Computed values

compound	symmetry	method	ΔE$_{f}$ [eV atom⁻¹]
Cr2ZrC6Te4	P-3m1	r²SCAN	-0.28
ordered In$_{0.5}$Al$_{0.5}$N	#122	r2SCAN+rVV10	-0.88